formula, space group, system, method, remark, result
Cs6Na3Ir3O2Cl16, "P1, triclinic", near configuration, DFT-HSE06, -, calculated largest Eg near the Fermi energy 1.874 eV; calculated electronic gap between occupied and empty levels 1.874 eV; total spin moment ms of the cell 2 Bohr magnetons; highest spin moment of any atom 0.696 Bohr magnetons; energy of the pair relative to the two isolated defects -0.230 eV
AgPbI3, "Cmc21, orthorhombic", "isolated sheet, 1-layer", HSE12s, -, ionization potential 7.0 eV
SrIrZn2, "R-3m, rhombohedral", -, DFT-r2SCAN, -, heat of formation -0.3 eV atom⁻¹
In3Al3N4P2, P1, "neutral Al vacancy (site 2 of 3), 24-atom cell, from the pure elements", DFT (LDA), doubtful: it includes the strain energy of another functional's geometry, ΔEf 3.4 eV
ScZrZn2(010) surface, "Cmcm, orthorhombic", d_slab = 9.3 Å, DFT-PBEsol, -, electronic density of states near the Fermi level (within about 0.2 eV) 1.046 states/eV per atom
ZrTi5C6, P-3m1, "V substituting for Ti (site 1 of 3), 20% V", DFT-r2SCAN, -, "lattice parameter a 3.089 Å; c-axis lattice parameter 15.10 Å; doped-site bond distance d_avg, averaged over the 6 nearest neighbours 2.125 Å; per-atom volume change ΔV/V0 -2.210 %"
Y5Ni2Bi, Fmmm, "neutral Ni-on-Y antisite (14-fold site), 32-atom cell", vdW-DF2, -, electronic density of states near the Fermi level (within about 0.4 eV) 1.000 states/eV per atom
Ti2CSb(11-20) surface, "P63/mmc, hexagonal", d_slab = 8.0 Å, DFT-r2SCAN, doubtful, electronic density of states near the Fermi level (within about 0.2 eV) 0.576 states/eV per atom
Nb2Sn3S10, "C2/m, monoclinic", "isolated sheet, 2-layer", HISS, -, calculated smallest valence-to-conduction band gap at the same k-point 0.677 eV
TiTaMo2(001) surface, "Cmcm, orthorhombic", d_slab = 6.7 Å, HSE12, -, electronic density of states near the Fermi level (within about 0.2 eV) 0.604 states/eV per atom
NiNb2S6, "C2/m, monoclinic", "isolated sheet, 1-layer", r2SCAN+rVV10, -, cleaving energy 0.4 J/m2
V2AuS4, "Imm2, orthorhombic", -, PBEsol+DMFT, -, maximum PM-phase persistent d-shell moment 0.480 Bohr magnetons; largest instantaneous d-electron local moment 1.849 Bohr magnetons; ratio of the quasiparticle effective mass to the band mass 1.539
ordered CdHgSi0.5Ge0.5Se4, "C2, monoclinic", -, DFT-r2SCAN, -, enthalpy of mixing ΔH_mix from the I-4 end members CdHgGeSe4 and CdHgSiSe4 0.425 meV per atom
Ge3S2I2, "C2/m, monoclinic", -, DFT (LDA), -, average electron effective mass 0.19 mₑ
MgSc2MoO6, "R3, rhombohedral", -, PBEsol+DMFT, -, maximum PM-phase persistent d-shell moment 1.745 Bohr magnetons; largest instantaneous d-electron local moment 2.116 Bohr magnetons
YAl6, "P4/nbm, tetragonal", "La replacing Y, substituted fraction x = 1/4", WC, -, electronic density of states near the Fermi level (within about 0.4 eV) 0.286 states/eV per atom
La2BiTe, I41/amd, "(110) surface, 9.2 Å film", DFT-PBEsol, -, work function 3.2 eV
Sc3In2Te6, "C2/m, monoclinic", -, TM, -, calculated bandgap energy 0.0 eV
HfGe2BiO8, -, "(100) slab, thickness t ≈ 10 Å", vdW-DF2, -, work function 7.1 eV
Ba2Mg2Ag2AlGa, Pm, -, DFT-r2SCAN, -, V/N 29 Å³/atom
Ca2MgNi2, "C2/m, monoclinic", "Cu replacing Mg, substituted fraction x = 1/7", DFT-PBEsol, -, electronic density of states near the Fermi level (within about 0.4 eV) 0.517 states/eV per atom
Y2C3N6, C2/m, -, DFT-HSE06, -, calculated bandgap energy 3.5 eV
tetragonal double perovskite Cs2AgAuCl6, -, -, TPSS, -, calculated largest Eg near the Fermi energy 1.681 eV; calculated electronic gap between occupied and empty levels 0.615 eV
CoNi5S8, "F-43m, cubic", "Se replacing S (next to 4 Ni), 6.25% Se doping", r2SCAN+rVV10, -, electronic density of states near the Fermi level (within about 0.4 eV) 0.534 states/eV per atom
Li8PtO6, R-3, "N substituting for O, 16.7% N", DFT-HSE06, -, calculated largest Eg near the Fermi energy 2.037 eV; calculated electronic gap between occupied and empty levels 2.037 eV; total spin moment ms of the cell 1 Bohr magnetons; highest spin moment of any atom 0.642 Bohr magnetons
Zr2Ge(100) surface, "I4/mmm, tetragonal", d_slab = 5.8 Å, r2SCAN+rVV10, -, specific surface energy 2.1 J/m2
Rh2NiInB, "P4/mmm, tetragonal", -, DFT (LDA), "doubtful: the average over energy may be far from the value at the Fermi level itself, and can even change the other way", electronic density of states near the Fermi level (within about 0.4 eV) 0.399 states/eV per atom
Sr2RuNbO6, "Fm-3m, cubic", -, rSCAN, -, electronic density of states near the Fermi level (within about 0.4 eV) 0.276 states/eV per atom; degree of spin polarisation around EF -79.85 %; highest spin moment of any atom 0.804 Bohr magnetons
HfZr6In, "P4/mmm, tetragonal", "neutral Hf self-interstitial, pure-element reservoirs, 32-atom supercell", DFT-r2SCAN, -, ΔEf 3.4 eV
ordered Hf0.75Zr0.25S0.5Se1.5, -, isolated sheet, DFT (LDA), -, ionization potential 5.9 eV
Sn2NiF6, -, "Ga replacing Ni in a sheet, substituted fraction x = 1/4", LDA+U, -, total spin moment ms of the cell 5 Bohr magnetons; highest spin moment of any atom 1.513 Bohr magnetons
ZrNbBi, "Fmmm, orthorhombic", -, DFT-r2SCAN, -, θD from elastic constants 207.5 K